At the r2SCAN level, In2PtRu2Hf [#123] shows a shear modulus of 83 GPa and a Young's modulus of 217 GPa. According to r2SCAN, WC [#160] has a bulk modulus of 400 GPa. Measurements on WC (WC type, P-6m2) find a bulk modulus of 384 GPa. According to r2SCAN+rVV10 with HSE06 band edges, Fm-3m Ar(100) on P63/m Si3N4(10-10), fit 2 has a valence offset (film less substrate) of -3.63 eV and a conduction offset (film less substrate) of 0.989 eV. According to r2SCAN+rVV10, V2C (010)/Mo2C (010) has a work of separation of 7.35 J/m², a shortest distance across of 2.02 Å and a contact potential of -0.625 eV. According to the RPA on formation and cohesion (on r2SCAN's orbitals), TaTi3N [#221] has a cohesive energy by the RPA of 6.03 eV per atom. At the r2SCAN+rVV10 with HSE06 band edges level, BaO (100) deposited on MnO (100) shows a valence offset (film less substrate) of -0.200 eV and a conduction offset (film less substrate) of 0.0178 eV. At the r2SCAN+rVV10 with HSE06 band edges level, a film of Ti (0001) on rock salt-structured MgO (110) shows an electron barrier of 2.25 eV. At the r2SCAN+rVV10 level, InSe (0001) (P63/mmc)/V2O5 (001) shows a work of separation of 0.234 J/m², a shortest distance across of 2.99 Å and an interface dipole of -1.71 eV. At the r2SCAN level, Ba2YTaO6 [I4/m] shows a net moment of 0.00 μB per atom. According to r2SCAN+rVV10, hexagonal La (0001)/ZnO (0001)B, coincidence cell 2 (remark: this method failed a lab check: work of separation) has a work of separation of 3.48 J/m². According to r2SCAN+rVV10 with HSE06 band edges, Y2GeO5 (10-1) deposited on monoclinic HfO2 (11-1) has a valence offset (film less substrate) of -0.742 eV and a conduction offset (film less substrate) of -0.545 eV. According to r2SCAN+rVV10, Fm-3m Pt(100) on P63/mmc YCuO2(11-22) (remark: this method failed a lab check: work of separation) has a work of separation of 1.85 J/m².